transition-state theory on r2SCAN-D4//ωB97M-V predicts that the gas-phase reaction La(OMe)3 + NH3 → La(NH2)(OMe)2 + MeOH (remark: not checked against measurements; the saddle lies below the separated products; the reactants first form a complex; the barrier from the reactants' complex may be much higher) has a log10(k′/s⁻¹), with k′ the pseudo-first-order rate constant at 100 Pa co-reactant and 200 °C of -2.1, a log10(k′/s⁻¹), with k′ the pseudo-first-order rate constant at 100 Pa co-reactant and 300 °C of -0.4 and a log10(k′/s⁻¹), with k′ the pseudo-first-order rate constant at 100 Pa co-reactant and 400 °C of 0.9. transition-state theory on ωB97M-V//PBE0-D3(BJ) predicts that the gas-phase reaction Rh(Me-amd)(CO)2 + H2 → RhH(CO)2 + HMe-amd (Me-amd: N,N'-dimethylacetamidinato) (remark: not checked against measurements; the saddle lies below the separated products; a lower saddle may have been missed; oxidative addition wasn't searched) has a log10(k′/s⁻¹), with k′ the pseudo-first-order rate constant at 100 Pa co-reactant and 200 °C of -4.9, a log10(k′/s⁻¹), with k′ the pseudo-first-order rate constant at 100 Pa co-reactant and 300 °C of -3.4 and a log10(k′/s⁻¹), with k′ the pseudo-first-order rate constant at 100 Pa co-reactant and 400 °C of -2.3. transition-state theory on r2SCAN-D4//PBE0-D3(BJ) predicts that the gas-phase reaction GaI3 + HF → GaFI2 + HI (remark: not checked against measurements; the saddle lies below the separated products; the barrier from the reactants' complex may be much higher) has a log10(k′/s⁻¹), with k′ the pseudo-first-order rate constant at 100 Pa co-reactant and 200 °C of 1.0, a log10(k′/s⁻¹), with k′ the pseudo-first-order rate constant at 100 Pa co-reactant and 300 °C of 1.4 and a log10(k′/s⁻¹), with k′ the pseudo-first-order rate constant at 100 Pa co-reactant and 400 °C of 1.7. transition-state theory on ωB97M(2)//PBE0-D3(BJ) gives the gas-phase reaction AlEt3 + H2S → AlEt2(SH) + C2H6 (remark: not checked against measurements; the barrier from the reactants' complex may be much higher) a log10(k′/s⁻¹), with k′ the pseudo-first-order rate constant at 100 Pa co-reactant and 200 °C of 0.0, a log10(k′/s⁻¹), with k′ the pseudo-first-order rate constant at 100 Pa co-reactant and 300 °C of 0.4 and a log10(k′/s⁻¹), with k′ the pseudo-first-order rate constant at 100 Pa co-reactant and 400 °C of 0.7. transition-state theory on PBE0-D3(BJ) gives the gas-phase reaction VCl4 + HF → VFCl3 + HCl (remark: not checked against measurements; the barrier from the reactants' complex may be much higher) a log10(k′/s⁻¹), with k′ the pseudo-first-order rate constant at 100 Pa co-reactant and 200 °C of -1.6, a log10(k′/s⁻¹), with k′ the pseudo-first-order rate constant at 100 Pa co-reactant and 300 °C of -0.7 and a log10(k′/s⁻¹), with k′ the pseudo-first-order rate constant at 100 Pa co-reactant and 400 °C of -0.1. transition-state theory on r2SCAN-D4//PBE0-D3(BJ) gives the gas-phase reaction Sb(OEt)3 + NH3 → Sb(NH2)(OEt)2 + EtOH (remark: not checked against measurements; the barrier from the reactants' complex may be much higher) a log10(k′/s⁻¹), with k′ the pseudo-first-order rate constant at 100 Pa co-reactant and 200 °C of -5.5, a log10(k′/s⁻¹), with k′ the pseudo-first-order rate constant at 100 Pa co-reactant and 300 °C of -4.3 and a log10(k′/s⁻¹), with k′ the pseudo-first-order rate constant at 100 Pa co-reactant and 400 °C of -3.4. transition-state theory on r2SCAN-D4//PBE0-D3(BJ) predicts that the gas-phase reaction RuBr3 + NH3 → RuBr2(NH2) + HBr (remark: not checked against measurements; the saddle lies below the separated products; a ground state's spin is unsure; the products need a change of spin; the barrier from the reactants' complex may be much higher) has a log10(k′/s⁻¹), with k′ the pseudo-first-order rate constant at 100 Pa co-reactant and 200 °C of -3.7, a log10(k′/s⁻¹), with k′ the pseudo-first-order rate constant at 100 Pa co-reactant and 300 °C of -2.5 and a log10(k′/s⁻¹), with k′ the pseudo-first-order rate constant at 100 Pa co-reactant and 400 °C of -1.6. transition-state theory on CCSD(T)//PBE0-D3(BJ) gives the gas-phase reaction NbMe5 + H2O → NbMe4(OH) + CH4 (remark: not checked against measurements; the barrier from the reactants' complex may be much higher) a log10(k′/s⁻¹), with k′ the pseudo-first-order rate constant at 100 Pa co-reactant and 200 °C of -0.5, a log10(k′/s⁻¹), with k′ the pseudo-first-order rate constant at 100 Pa co-reactant and 300 °C of 0.0 and a log10(k′/s⁻¹), with k′ the pseudo-first-order rate constant at 100 Pa co-reactant and 400 °C of 0.4.